{"compound": "Ru(0001), with a quarter layer of O in hcp hollows (2×2)", "system": "C atom (bonded to 2 H and 2 C; one of 2 alike) of intact adsorbed (benzene)(1,3-cyclohexadiene)ruthenium, coverage 0.99 per nm²", "method": "r²SCAN ΔSCF on r²SCAN+rVV10 geometries", "remark": "not checked against measurements", "initial-state part of the C 1s shift (relative to C bonded to 2 H and 2 C in gaseous Ru(C6H6)(chd), after adding the adsorbate-free surface's work function) [eV]": 1.25}
{"compound": "bare (100) face of TiN", "system": "C atom (bonded to H, O and 2 C) of intact adsorbed iPrOH, adsorbed at a surface density of 0.86 × 10¹⁴ per cm²", "method": "r²SCAN ΔSCF on r²SCAN+rVV10 geometries", "remark": "not checked against measurements", "initial-state part of the C 1s shift (relative to C bonded to H, O and 2 C in gaseous iPrOH, after adding the adsorbate-free surface's work function) [eV]": 0.60}